Simulation summary

cubic Si7C (310) surface in P-43m by r2SCAN+rVV10 -> specific surface energy 1.41 J m⁻²